First-principles data

## Au3AgBi2In2 in #69
DFT (PBEsol) results
formation energy: 0.01 eV per atom

## Pd2AgSb in #123
MS0 results
formation energy: -0.29 eV per atom

## Co2Ni2Cu3 in Imm2
r2SCAN meta-GGA results
formation energy: 0.11 eV per atom

## Ti4AuAsP2 in P-6m2
DFT (PBEsol) results
formation energy: -0.95 eV per atom

## Cr2Ta2C3 in C2/m
MACE-MPA-0 (machine-learned potential) results
formation energy: -0.46 eV per atom

## AuCu2Mg in #119
WC results
formation energy: -0.20 eV per atom

## CaSn2Bi2 in #166
HSE06 hybrid DFT results
formation energy: -0.29 eV per atom

## CsSnH in #11
DFT (PBEsol) results
formation energy: -0.25 eV per atom

## Co5GaAl4 in #123
RPA@r2SCAN results
formation energy: -0.45 eV per atom

## NpSn3 in #221
r2SCAN meta-GGA results
formation energy: -0.32 eV per atom

## Ru9Ni in #187
DFT (PBEsol) results
formation energy: 0.03 eV per atom

## Hf2Co3Si4 in #164
DFT (PBEsol) results
formation energy: -0.46 eV per atom

## Fe2Co7Ni3 in #8
SevenNet-0 (machine-learned potential) results
formation energy: 0.00 eV per atom

## Sc6C2N in #12
r2SCAN meta-GGA results
formation energy: -0.92 eV per atom

## Hg2SnSiAs4 in #121
WC results
remark: doubtful: it includes the strain energy of another functional's geometry
formation energy: 0.00 eV per atom

## NaAgTe in #67
DFT (PBEsol) results
formation energy: -0.38 eV per atom